Mn-V-Cr-Ru compound Mn3VCr3Ru [Pmmm] | DFT-PBEsol (remark: doubtful) | magnetic moment 0.44 Bohr magnetons per atom
Mg-Tb-Ni compound MgTbNi [Cmcm] | DFT-r2SCAN | magnetic moment 2.13 Bohr magnetons per atom
Mn-Ga compound Mn2Ga5 [P4/mbm], (100) facet, 4.3 Å thick film | DFT (LDA) | magnetic moment 0.51 Bohr magnetons per atom
La2MnNiO6 (lanthanum manganese nickel oxide) [P21/c], (010) facet, 10.8 Å thick film | PBEsol+U | magnetic moment 0.50 Bohr magnetons per atom
Ir-Ni-Zn compound Ir2Ni8Zn [C2/m], (001) facet, 10.9 Å thick film | DFT-PBEsol | magnetic moment 0.48 Bohr magnetons per atom
SrCa5Ir2O12 (strontium calcium iridium oxide) [P1] | DFT-HSE06 | magnetic moment 0.30 Bohr magnetons per atom
Co-Pt-Ni compound Co2Pt4Ni3 [C2/m] | DFT-PBEsol | magnetic moment 0.78 Bohr magnetons per atom
Fe-Co-Ni compound Fe6Co5Ni, (10-10) surface slab, approximately 10 Å thick, {211} in cubic notation | DFT-r2SCAN | magnetic moment 2.34 Bohr magnetons per atom
RuTlTeO6 [P312], (11-20) surface, 7.9 Å film | DFT-HSE06 | magnetic moment 0.04 Bohr magnetons per atom
MoO2 (molybdenum oxide) [Fm-3m] | DFT-PBEsol | magnetic moment 0.67 Bohr magnetons per atom
CoPt2 [P-62m], (10-10) surface, 12.6 Å film | DFT-r2SCAN | magnetic moment 0.98 Bohr magnetons per atom
MnCu5Ge2 [Amm2] | DFT-r2SCAN (remark: not the ground state) | magnetic moment 0.50 Bohr magnetons per atom
Ag2MoBr6 (silver molybdenum bromide) [R-3], free-standing 2D crystal, 2 layers thick | r²SCAN+rVV10 | magnetic moment 0.22 Bohr magnetons per atom
Fe-Pt-Ga compound FePt2Ga [I4/mmm] | DFT-PBEsol | magnetic moment 0.83 Bohr magnetons per atom
Fe-Ir-Pt compound FeIr2Pt [I-4m2], (100) facet, 5.7 Å thick film | DFT-PBEsol | magnetic moment 0.85 Bohr magnetons per atom
Rb2CrCl4 (rubidium chromium chloride) [I4/mmm], (100) facet, 12.4 Å thick film | TM | magnetic moment 0.57 Bohr magnetons per atom
Mn-Au-Ag compound MnAu6Ag2 [C2/m] | SOGGA | magnetic moment 0.47 Bohr magnetons per atom
BrI5TiZr [Cm] | DFT-r2SCAN (remark: doubtful: the k-mesh, or the interpolation on it, may be too coarse) | magnetic moment 0.10 Bohr magnetons per atom
Pt2Ni5 [C2/m], (001) surface, 11.3 Å film | DFT-r2SCAN | magnetic moment 0.69 Bohr magnetons per atom
V4AlSe8 (vanadium aluminum selenide) [F-43m] | DFT-r2SCAN | magnetic moment 0.39 Bohr magnetons per atom
CuTa2O6 (copper tantalum oxide) [P-1] | SCAN0 | magnetic moment 0.11 Bohr magnetons per atom
MnFe4 [Fmmm], (010) surface, 5.9 Å film | AM05 (remark: doubtful) | magnetic moment 2.12 Bohr magnetons per atom
BrCl5Rb2Ru (100) [I4mm], 10.6 Å thick film | DFT-HSE06 | magnetic moment 0.22 Bohr magnetons per atom
Na2SrCoO4 (sodium strontium cobalt oxide) [I-4], (100) facet, 14.2 Å thick film | HISS | magnetic moment 0.38 Bohr magnetons per atom